Computed values

Ga<sub>5</sub>As<sub>2</sub>PS<sub>3</sub> [Pmm2]
functional: r²SCAN
electronic contribution to the dielectric constant: 7.62
lowest zone-centre optical mode frequency: 54 cm-1
top of the phonon spectrum at Γ with the LO–TO correction applied: 435 cm-1